| Formula | Theory | Shortest interatomic distance to Co at the equilibrium adsorption site (lowest in energy) [Å] | Height h at the preferred adsorption site, above the top atom of the clean surface [Å] | Bader charge q in the most favorable site [e] | Absolute Hirshfeld spin moment of the adatom at its most stable site [μB] | hcp versus fcc hollow energy difference, hcp minus fcc [eV] |
|---|---|---|---|---|---|---|
| Cu/Co(0001) (single adatom, 1.5% biaxial compression) | RPBE | 2.43 | 1.96 | 0.02 | 0.09 | -0.016 |